Computed values

Q: What does PBEsol on HSE06 geometries give for a Si dangling bond (backed by three Si, a centre of the Pb family) (charge 0; spin moment 1 μB; 0.8 Å into the Si from the interface; nearest its centre are Si at 0.0 Å, Si at 2.3 Å and Si at 2.3 Å) in a stack of Si(111)–SiO2 interface (remark: atoms' shifts narrowly missed their lab check; one small model of the interface)?
A: The defect-induced Si 2p core-level binding-energy shift without final-state effects, for an individual atom 4.0 Å from the defect centre is 0.01 eV, the defect-induced O 1s XPS binding energy shift in the initial-state approximation, averaged over 2 atoms located 4.1 Å from the center of the defect is -0.01 eV and the defect-induced O 1s core-level binding-energy shift without final-state effects, for an individual atom 4.2 Å from the defect centre is -0.01 eV.